tetragonal PbSn<sub>2</sub>La in P4/mmm by PBE → lattice constant a 4.876 Å, lattice constant c 4.864 Å, density 8.379 g/cm³, mean distance to the nearest neighbour 3.444 Å
Li2GaAlO4 in Pc, +1% biaxial strain in the (001) plane by PBEsol → lattice constant a 5.004 Å, lattice constant b 6.394 Å, lattice constant c 5.296 Å, density 3.421 g/cm³, mean distance to the nearest neighbour 1.847 Å, shortest distance from O to its first shell of neighbours 1.775 Å
monoclinic IrRuLi<sub>4</sub>O<sub>6</sub> in C2, biaxial ε<sub>∥</sub> = +1.6%, (010) plane by PBE → lattice constant a 5.196 Å, lattice constant b 8.758 Å, lattice constant c 5.263 Å, density 6.125 g/cm³, mean distance to the nearest neighbour 2.056 Å, shortest distance from O to its first shell of neighbours 2.017 Å
monoclinic HfSSe in C2/m, 6 GPa by PBE+D3(BJ) → lattice constant a 12.73 Å, lattice constant b 3.559 Å, lattice constant c 6.155 Å, density 7.826 g/cm³, mean distance to the nearest neighbour 2.545 Å, shortest distance from Hf to its first shell of neighbours 2.509 Å
monoclinic Bi<sub>6</sub>Se<sub>2</sub>Te<sub>7</sub> in C2/m by r2SCAN+D3(BJ) → lattice constant a 7.508 Å, lattice constant b 13.03 Å, lattice constant c 10.64 Å, density 7.549 g/cm³, mean distance to the nearest neighbour 2.991 Å, β of the conventional cell 103.0 °
tetragonal Ni<sub>4</sub>V<sub>4</sub>B<sub>2</sub>Si<sub>5</sub> in I4/mmm by PBE → lattice constant a 12.00 Å, lattice constant c 4.783 Å
NaBiS2 in R-3m, -1.5% biaxial strain in the (0001) plane by PBE → lattice constant a 4.008 Å, lattice constant c 20.69 Å, density 5.127 g/cm³, mean distance to the nearest neighbour 2.863 Å, shortest distance from Na to its first shell of neighbours 2.933 Å, longest distance from Na to its first shell of neighbours 2.933 Å
monoclinic SnTiS<sub>2</sub>Se<sub>2</sub> in P2/m, biaxial ε<sub>∥</sub> = -2%, (100) plane by PBE+D3(BJ) → lattice constant a 5.944 Å, lattice constant b 3.487 Å, lattice constant c 6.268 Å, density 4.969 g/cm³, mean distance to the nearest neighbour 2.498 Å, shortest distance from Sn to its first shell of neighbours 2.552 Å
orthorhombic WV<sub>2</sub>NbSi<sub>8</sub> in Pmmm, 8 GPa by PBE → lattice constant a 3.150 Å, lattice constant b 6.320 Å, lattice constant c 7.843 Å, density 6.416 g/cm³, mean distance to the nearest neighbour 2.540 Å, shortest distance from Si to its first shell of neighbours 2.482 Å
VW3MoC4N in Cm, +2.25% uniaxial strain along [100] by r2SCAN → lattice constant a 12.55 Å, lattice constant b 2.878 Å, lattice constant c 5.709 Å, density 12.30 g/cm³, mean distance to the nearest neighbour 2.161 Å, shortest distance from Mo to its first shell of neighbours 2.168 Å
hexagonal Rh<sub>5</sub>B<sub>4</sub> in P6<sub>3</sub>/mmc by r2SCAN → lattice constant a 3.321 Å, lattice constant c 20.32 Å, density 9.543 g/cm³, mean distance to the nearest neighbour 2.125 Å, shortest distance from Rh to its first shell of neighbours 2.071 Å, longest distance from Rh to its first shell of neighbours 2.291 Å [experiment: a = 3.306, c = 20.394 Å (hexagonal), density = 9.6 g/cm³ (hexagonal, theoretical density from lattice)]
monoclinic Al<sub>6</sub>ZnSiN<sub>8</sub> in Pm, biaxial ε<sub>∥</sub> = +1.5%, (010) plane by PBE → lattice constant a 5.099 Å, lattice constant b 6.241 Å, lattice constant c 5.466 Å, density 3.507 g/cm³, mean distance to the nearest neighbour 1.856 Å, shortest distance from Zn to its first shell of neighbours 2.055 Å